Computed values

r2SCAN meta-GGA run on BaNi3 [R-3m], -1.5% biaxial strain in the (0001) plane finished: volume = 18.7 Å³ per atom
HSE06 hybrid DFT run on ordered CdS0.6Te0.4 [No. 44], +1.5% biaxial strain parallel to (010), zero out-of-plane strain finished: theoretical band gap = 1.09 eV [measured: CdS0.6Te0.4 (alloy): optical gap 1.54 eV (film, direct allowed transition, Tauc plot)]
DFT (PBEsol) run on TiCo5As [P4/mmm] finished: volume = 11.8 Å³ per atom
MACE-MPA-0 (machine-learned potential) run on Pd4Pt3Fe4Mn [No. 47] (remark: not the ground state) finished: shear modulus (Hill average) = 76.70 GPa, Young's modulus (Hill average) = 201.3 GPa, Poisson's ratio (Hill average) = 0.313, longitudinal speed of sound in a polycrystal = 4.786 km/s, transverse speed of sound in a polycrystal = 2.499 km/s, elastic Debye temperature = 341.1 K
DFT (PBEsol) run on Al2Co5Ti3 [No. 123] finished: volume = 12.1 Å³ per atom
r2SCAN meta-GGA run on Ti3Se5 [No. 15] finished: mean distance from the Se site to its first shell of neighbours = 2.572 Å
r2SCAN meta-GGA run on GeF4 [C2/c] (remark: doubtful: it includes the strain energy of another functional's geometry) finished: formation energy = -2.49 eV per atom
r2SCAN meta-GGA run on Ag3NO3Se [No. 161] finished: lattice constant a = 8.458 Å, lattice constant c = 11.56 Å, density = 6.465 g/cm³, mean distance to the nearest neighbour = 1.866 Å, shortest distance from Ag to its first shell of neighbours = 2.150 Å, longest distance from Ag to its first shell of neighbours = 2.180 Å [measured: a = 8.462, c = 11.372 Å (α)]
DFT (PBEsol) run on Au6Pd2Ru [No. 71] (remark: doubtful) finished: density of states within about 0.2 eV of the Fermi level = 0.876 states/eV per atom, largest spin moment on one atom = 1.545 μB
DFT (PBEsol) run on Hf2Ti2Cu3 [P3m1] finished: density of states within about 0.2 eV of the Fermi level = 1.235 states/eV per atom
DFT-LDA run on VTi3S3Se5 [No. 156] finished: theoretical band gap = 0.00 eV
r2SCAN+D3(BJ) run on Pt3SnS8 [No. 164] finished: volume = 19.6 Å³ per atom
MS2 run on InNi6Mn [No. 123] finished: theoretical band gap = 0.00 eV
DFT (PBEsol) run on ordered Cd0.25Zn0.75Se0.75Te0.25 [No. 44] finished: mean electron effective mass = 0.07 electron masses
HSE06 hybrid DFT run on Li5Co2S4Br [Imm2] finished: net magnetic moment = 0.00 μB per atom
PET-OMat-S (machine-learned potential) run on Sn2Cu4LuLa3 [No. 38] (remark: without LO-TO splitting) finished: highest zone-center phonon frequency = 200 cm⁻¹